Computed values

1. Co2Ge2PdPt [#38]: DFT-PBEsol shear modulus 28 GPa, Young's modulus 81 GPa
2. Al2BiO5 [#62], ISPIN = 1: r2SCAN+rVV10 density 6.68 g/cm³, cohesive energy 5.53 eV/atom